First-principles data

Calculations on Li2SiSe3 (space group No. 44) with GGA-PBEsol (remark: doubtful) yield a static dielectric constant of 7.8.
Calculations on Al5P3Sb2 (space group No. 160) with GGA-PBEsol (remark: doubtful) yield a static dielectric constant of 12.0.
Calculations on KNaAsH (space group No. 156) with r²SCAN yield a static dielectric constant of 11.5.
With GGA-PBEsol, we obtain for Ba2Cu2Cd2S5 (space group No. 12) (uniaxial strain ε = -2% along [001]) (remark: doubtful) a static dielectric constant of 15.9.
Calculations on La2Sc3In2N7 (space group No. 160) (at the lattice parameters of Y2Sc3In2N7) with GGA-PBEsol (remark: doubtful) yield a static dielectric constant of 66.1.
With r²SCAN+D3(BJ)-ATM, we obtain for Ag2SnF6 (space group P-31m) a static dielectric constant of 6.5.
Experimentally, BaTa2O6 (phase not stated) has a static permittivity of 22 (film, sputtered). Calculations on barium metatantalate (space group No. 162) ((11-20) biaxial strain, ε = +1.5%) with GGA-PBEsol yield a static dielectric constant of 17.5.
Calculations on Ruddlesden–Popper K2SrTa2O7 with r²SCAN yield a static dielectric constant of 42.1.
With r²SCAN, we obtain for CuGaC4N4 (space group No. 215) (uniaxial strain ε = +0.75% along [111]) a static dielectric constant of 3.3.
With r²SCAN, we obtain for LaYTl2S4 (space group P2/m) (+1.6% biaxial strain in the (001) plane) a static dielectric constant of 25.4.
With N12, we obtain for SrMg2H6 (space group P4/mmm) (at 4 GPa) a static dielectric constant of 8.4.
Calculations on Ba2TlVO6 (space group No. 87) with GGA-PBEsol yield a static dielectric constant of 90.3.
With r²SCAN, we obtain for KCa2InCl6 (space group No. 146) a static dielectric constant of 12.0.
With GGA-PBEsol, we obtain for AgSnGaF6 (space group P3) (+1.5% biaxial strain in the (0001) plane) a static dielectric constant of 18.2.
With GGA-PBEsol, we obtain for CsCaCO3F (space group No. 187) a static dielectric constant of 10.1.
Measurements on unstrained CdTe (zincblende, F-43m) find a static permittivity of 10.2 (300 K). Calculations on zinc-blende cadmium telluride (uniaxial strain ε = +1.5% along [110]) with r²SCAN (remark: doubtful) yield a static dielectric constant of 10.8.